Simulation summary

- AsH3 adsorbed on Si(100)-(2×1), with one F on each dimer atom, coverage 0.85 per nm², intact: r2SCAN+rVV10 shortest nonbonded distance from adsorbate As to surface F 2.99 Å, largest change in As-H bond length on adsorption -0.008 Å
- AsH3 on fluorinated α-Al2O3(0001) with 15.3 bridging F/nm², non-dissociative adsorption, θ = 0.73 nm⁻²: r2SCAN+rVV10 shortest nonbonded distance from adsorbate As to surface F 3.20 Å, largest change in As-H bond length on adsorption -0.001 Å